{"compound": "Ir(111) clean surface", "system": "reaction RuO4 → RuO3* + O* (dissociative adsorption), 1.02 nm² supercell", "method": "r²SCAN+rVV10", "TS bond length of the Ru–O bond that is cleaved [Å]": 1.91, "lower bound on ν_imag at the transition state [1/cm]": 56}